[r²SCAN+rVV10//rev-vdW-DF2] N2H4 on Ru(0001) with 3.1 Me-amd nm⁻² preadsorbed, 1.59 nm² cell, Me-amd: N,N'-dimethylacetamidinate (remark: the same calculation in rev-vdW-DF2 missed its lab check on clean surfaces; the clean surface's cell may differ in width): shift in adsorption energy vs. the clean surface (positive if weaker) = 1.04 eV
[DFT-r2SCAN] amorphous In-Ga-Zn-O (In:Ga:Zn = 2:1:3), O atom (bonded to 1 In and 3 Zn; 3.80 Å from the defect) at an O vacancy holding two H (charge +2; as one H on metal and a hydroxyl; the missing O was bonded to 4 In; nearest metals In at 2.2 Å, In at 2.2 Å, In at 2.5 Å, Zn at 3.0 Å and In at 3.1 Å) (remark: such values missed their lab check; a learned potential made the glass; includes a lasting rearrangement of the glass): ¹⁷O NMR quadrupolar coupling parameter C_Q = -1.73 MHz, quadrupole asymmetry parameter η = 0.47
[RPBE//rev-vdW-DF2] elementary step CH3CNHCH2* → CH3CNHCH* + H* at the Co/Si-terminated (110) surface of CoSi2: E_TS − E_IS, with the adsorbed reactant as initial state = 0.74 eV
[r²SCAN+rVV10//rev-vdW-DF2] Al(CH3)2F adsorbed on Al-terminated NiAl(100) (remark: the same calculation in rev-vdW-DF2 missed its lab check on binding energies; some starts fell apart, so it may be short-lived): G_ads (harmonic), 10 Pa, 200 °C = -0.71 eV, G_ads (harmonic), 10 Pa, 300 °C = -0.45 eV, G_ads (harmonic), 10 Pa, 400 °C = -0.20 eV
[HSE06 on r²SCAN geometries] amorphous In-Ga oxide (In:Ga = 1:2), Ga atom (neighbours O at 1.83, 1.84 and 1.86 Å; nearest metal Ga at 3.11 Å; 2.56 Å from the defect) with the most spin in its sphere at an O vacancy holding one H (charge 0; as H on metal; the missing O was bonded to 3 Ga; nearest metals Ga at 1.6 Å, Ga at 2.2 Å, Ga at 2.6 Å, Ga at 2.8 Å and Ga at 3.1 Å) (remark: a learned potential made the glass; this form is never the stable one in HSE06): N_s↑ − N_s↓ in the atom's PAW sphere = 0.072 electrons, p-electron spin moment of the atom within its PAW sphere = 0.085 electrons, atomic d spin population ρ_d within the PAW radius = 0.011 electrons
[binary-encounter-Bethe (BEB) theory on G0W0 levels//ωB97X-D3(BJ)] gaseous TeHF, name: fluorohydridotellurium (remark: not checked against measurements): E(σ_max) for electron-impact ionization = 70 eV
[DFT-r2SCAN] ferroelectric orthorhombic HfO2, defect pair of a substitutional N impurity at the O site and a substitutional C impurity at the O site, charge +3, at a 3-fold site of O, C1 symmetry, atom: the defect's C, with 1 N, 1 O and 3 Hf as neighbours (remark: the structure may be metastable in r2SCAN): highest single-atom vibrational wavenumber with all other atoms frozen = 1210 1/cm, Einstein-oscillator wavenumber ν̃_E for one atom vibrating along its second-stiffest axis in an otherwise rigid lattice = 692 1/cm, single-atom vibrational frequency in the softest direction with all other atoms frozen = 425 1/cm
[HSE06 on r²SCAN geometries] Ga-Zn-O in the amorphous phase (Ga:Zn at. ratio 1:1), Ga atom (bonded to 4 O; 3.22 Å from the defect) at interstitial H (charge -1; as H on metal; nearest metals Zn at 1.7 Å, Zn at 1.7 Å, Zn at 2.8 Å, Zn at 3.1 Å and Ga at 3.2 Å) (remark: such values missed their lab check; a learned potential made the glass; usually not the lowest form at this charge; the sign means little, as η is near 1): gallium-71 quadrupolar coupling C_Q = -16.6 MHz
[rev-vdW-DF2] atomic O on (CH3)3CN-precovered Mo(321) (3.0 (CH3)3CN/nm²), 1.67 nm² of surface per periodic cell (remark: this method missed its lab check on clean surfaces; the layer has a lower arrangement that the search missed; the search may have missed a lower arrangement of the layer; the clean surface's cell may differ in width): shift in adsorption energy vs. the clean surface (positive if weaker) = 0.02 eV
[r²SCAN molecular dynamics] clean Ge(100)-p(2×2) (buckled dimers) + 4.7 HF/nm², recoil ejection of H from the surface, hydrogen at a depth of 0.16 Å from the slab's highest atom, attached through 1 H–Ge bond, recoiling perpendicularly outward, 0 K, 1.28 nm² cell (remark: this method missed its lab check on differences between elements' cohesive energies): critical recoil energy = 3.30 eV, threshold recoil energy normalized to the frozen-atom removal energy = 1.01
[DD-RSH-CAM] AlGa7As8 in #216, Mo interstitial defect, chemically ordered alloy (remark: a lower state may be missing; spin-orbit coupling matters here, and is left out; less sure for a partly filled d or f shell; this method missed its lab check): trap level E_t − E_v (2+/+) = 0.42 eV, trap depth E_c − E_t (2+/+) = 1.29 eV, trap level E_t − E_v (+/0) = 0.91 eV, trap depth E_c − E_t (+/0) = 0.80 eV
[optB88-vdW on rev-vdW-DF2 geometries] clean Cu(100), ordered monolayer of the carboxylic acid C13H23F3O2 (R-COOH → RCOO* + ½ H2, R = 12,12,12-trifluorododecyl), 4.51 × 10¹⁴ molecules/cm², 2 per cell (remark: not checked against measurements; noisy by about 0.05 eV): work function of the bare surface = 4.85 eV